Computed values

With r²SCAN+SOC, we obtain for rhombohedral Sn₃Si₄C₃ [#160] a volume of 17.9 Å³ per atom.
With DFT (PBEsol), we obtain for SrCaSb4 [P-1] a volume of 28.9 Å³ per atom.